Computed values

## Rb₂K₄SbBi [P6̄m2, No. 187]
DFT-LDA results
bulk modulus: 14 GPa

## B1 HfN
r2SCAN meta-GGA results
bulk modulus: 283 GPa
experiment: bulk modulus = 260 GPa